Simulation summary

crystal & space group & functional & result \\
\hline
calcium vanadium oxide (Ca$_4$V$_2$O$_9$) & P-3c1, No. 165 & r2SCAN & principal EFG component V$_{zz}$ at the V site 1.29 ×10²¹ V/m²; electric field gradient asymmetry η at the vanadium nucleus 0.00; absolute value of eQV_zz/h at the vanadium nucleus 1.62 MHz; highest nuclear quadrupole resonance frequency of vanadium 0.348 MHz \\
ScCu2Ge2 & I4/mmm & r2SCAN & shear modulus 55.0 GPa; tensile modulus 142 GPa; Poisson's ratio 0.29; density ρ 6.74 g/cm^3; B 114 GPa; universal anisotropic index 0.13 \\
BiNiNbO5 & P-1 & r2SCAN+U & E$_{form}$ -2.04 eV per atom \\
Mg3PtSn & C2/m & r2SCAN & ε$_1$ at 633 nm -3.7; imaginary part of the relative permittivity at 633 nm 17 \\